Simulation summary

Ag substituting for W in scheelite-type BaWO4 (space group I41/a) (1 in 8) was studied in TASK, where its net μ_spin per cell equals 3 Bohr magnetons.

Within GAM, a Ca dopant on an Y site (Ca_Y) in 3R-YCuO2 (on 1 of 7 sublattice sites) is found to have a net μ_spin per cell of 0.999 Bohr magnetons and a largest local magnetic moment (spin contribution) of 0.106 Bohr magnetons.

The neutral Sr vacancy (V_Sr) (site 1 of 2) in Sr4RuGaO8 (space group Cmmm) (28 atoms/cell) was studied in r2SCAN+D3(BJ)-ATM (remark: not the ground state), where its net μ_spin per cell equals 4 Bohr magnetons and its largest local magnetic moment (spin contribution) equals 1.240 Bohr magnetons.

Within r²SCAN, a N dopant on an O site (N_O) (site 3 of 5) in zinc molybdate (space group C2/m) (on 1 of 16 sublattice sites) is found to have a net μ_spin per cell of 1 Bohr magnetons and a largest local magnetic moment (spin contribution) of 0.688 Bohr magnetons.

A neutral Se vacancy (site 1 of 3) in Ag2MnSbSe4 (space group Pmn21) (32-atom cell) was studied in HSE, where its net μ_spin per cell equals 18.08 Bohr magnetons and its largest local magnetic moment (spin contribution) equals 4.429 Bohr magnetons.

As substituting for Se in LiHSe (space group Cc) (1 in 24) was studied in PBEsol+D3, where its net μ_spin per cell equals 1 Bohr magnetons and its largest local magnetic moment (spin contribution) equals 0.646 Bohr magnetons.

Within r²SCAN, the neutral La vacancy (V_La) in LaAlGeO5 (space group C2/c) (32 atoms/cell) is found to have a net μ_spin per cell of 3 Bohr magnetons and a largest local magnetic moment (spin contribution) of 0.724 Bohr magnetons.

A Li dopant on a Ge site (Li_Ge) in SrGeBr4 (space group C2) (on 1 of 6 sublattice sites) was studied in r2SCAN+rVV10, where its net μ_spin per cell equals 1 Bohr magnetons and its largest local magnetic moment (spin contribution) equals 0.236 Bohr magnetons.